Task: estimate the r2SCAN+rVV10 result for Ta8WOsSb2 (Pmm2).
Answer: shear modulus 104 GPa and Young's modulus E 269 GPa

Q: What does r2SCAN+U give for Ag2BiNi2V2O8(AsO4) (I4_1/acd)?
A: The shear modulus is 44 GPa and the Young's modulus E is 117 GPa.